Formula, Space group, System, Method, Remark, Result
Pb3SnSe4, C2/m, "(010) surface, 8.6 Å film", DFT-PBEsol, -, electron affinity 3.75 eV
K2PbSSe, P-1, "neutral S antisite on the Se site, cell size N_atoms = 30", optB86b-vdW, -, calculated largest energy gap near the Fermi level 1.167 eV; calculated HOMO-LUMO gap 1.167 eV
BaPt4Al4, -, "(101)-oriented film, slab thickness of about 8 Å, indexed in the ordered cell, Al atoms nearest the surface replaced with In", DFT-PBEsol, -, work function φ 4.30 eV
Ag2CuSnSe4, I-4, "substitutional Fe impurity at the Cu site, 1 out of 4", r²SCAN+rVV10, doubtful: it includes the strain energy of another functional's geometry, substitution energy E_sub -0.50 eV